First-principles data

Crystal, Space group, System, Theory, Remark, Result, experiment
TiSn2S4Se2, "P3m1, #156", -, HSE06+D3, -, calculated smallest direct gap 1.010 eV, -
NaNCO, "R3m, #160", +2.4% biaxial strain parallel to (0001), HSE06, -, calculated smallest direct gap 6.013 eV, -
double perovskite MoZnBa2O6, -, -, HSE12, -, calculated smallest direct gap 4.204 eV, -
Ge4SeTe3, Pmc21, -, HSE06, -, calculated smallest direct gap 0.797 eV, -
Sn2Pb5S7, "Immm, #71", -, HSE06, -, calculated smallest direct gap 0.395 eV, -
C10H4N2S2, P-1, -1% biaxial strain in the (010) plane, LDA, -, calculated smallest direct gap 2.242 eV, -
AuRb3Ge4, "Pmmn, #59", -, r2SCAN+SOC, -, calculated smallest direct gap 1.187 eV, -
Hf2Li4Se5S, "Pm, #6", -, HSE06, -, calculated smallest direct gap 1.667 eV; median energy of the optical transitions 5.804 eV, -
TiCdBaSe4, "P21/m, #11", +2% biaxial strain parallel to (100), r2SCAN, -, calculated smallest direct gap 1.893 eV, -
CdLiLaAs2, "P3m1, #156", -, HSE06, -, calculated smallest direct gap 1.583 eV; shear modulus (Hill average) 39.12 GPa; Young's modulus (Hill average) 96.46 GPa; elastic constant C11 114.4 GPa; elastic constant C12 30.51 GPa; elastic constant C13 36.03 GPa, -
Sc2GeBr2, R-3m, -, HSE06+D3(BJ), -, calculated smallest direct gap 1.077 eV, -
NaSrLaBr6, P3, -, GW (G0W0 from HSE06), -, calculated smallest direct gap 6.672 eV, -
Cd3Mg2SeSTe3, "C2221, #20", -, r2SCAN, -, calculated smallest direct gap 1.664 eV, -
Zr2SrBaO6, "R3m, #160", pressure: 10 GPa, HSE06, doubtful: the cell's symmetry or starting geometry may have kept it from a lower structure, calculated smallest direct gap 4.948 eV, -
GaAgMgSe3, "Cm, #8", -, LDA, doubtful: the gap is so narrow that the bands may be crossed or inverted, calculated smallest direct gap 0.202 eV, -
CuLuBaS3, "Cmcm, #63", -, HSE06, -, calculated smallest direct gap 2.357 eV; median energy of the optical transitions 7.069 eV, -
MgGeF6, "P-31c, #163", -, SCAN, -, calculated smallest direct gap 6.833 eV, -
C40 CrSi2, P6222, +0.5% uniaxial strain along [0001], HSE06, -, calculated smallest direct gap 1.483 eV, unstrained CrSi2 (P6222): smallest direct gap 0.67 eV (optical absorption)
CuBa2LiAs2, "P-6m2, #187", -, HSE06, -, calculated smallest direct gap 1.195 eV, -
LaClAt2, "R3m, #160", "+3% equibiaxial strain in (0001), other strain components zero", TASK, -, calculated smallest direct gap 2.623 eV, -
S2As2O9, "P21/c, #14", pressure: 1.5 GPa, r2SCAN+D3(BJ), -, calculated smallest direct gap 4.991 eV, -
Ti2N2S, "Cmc21, #36", under uniaxial strain of -1% in the [001] direction, evGW0@PBEsol, -, calculated smallest direct gap 3.152 eV, -
PdSr2MgO5, "Immm, #71", -, HSE06, -, calculated smallest direct gap 1.873 eV, -
Mg6Te5Se, "C2/m, #12", -, HSE06, -, calculated smallest direct gap 1.178 eV, -